Calculated properties

At the LAK on r2SCAN geometries level, an O atom (bonded to 2 Ga and 1 Zn; 3.10 Å from the defect) at interstitial H (charge +1; as a hydroxyl; nearest metals Zn at 2.4 Å, Zn at 2.4 Å, Ga at 2.7 Å, In at 2.9 Å and Zn at 3.4 Å) in low-density a-InGaZnO4 model with ρ = 4.75 g·cm⁻³ (remark: such values missed their lab check; a learned potential made the glass) shows a C_Q (e²qQ/h) of ¹⁷O of 4.76 MHz.